| compound | theory | result |
|---|---|---|
| trigonal Li<sub>2</sub>ZrF<sub>6</sub>(10-11) on a hexagonal MoTe<sub>2</sub>(0001) substrate | r2SCAN+rVV10 with HSE06 band edges | valence band offset E<sub>v</sub>(Li<sub>2</sub>ZrF<sub>6</sub>) − E<sub>v</sub>(MoTe<sub>2</sub>) -6.72 eV; conduction band offset E<sub>c</sub>(Li<sub>2</sub>ZrF<sub>6</sub>) − E<sub>c</sub>(MoTe<sub>2</sub>) 1.05 eV |
| cubic NbRuSb(110) on a cubic CaSe(100) substrate | r2SCAN+rVV10 with HSE06 band edges | valence band offset E<sub>v</sub>(NbRuSb) − E<sub>v</sub>(CaSe) 1.53 eV; conduction band offset E<sub>c</sub>(NbRuSb) − E<sub>c</sub>(CaSe) -0.322 eV |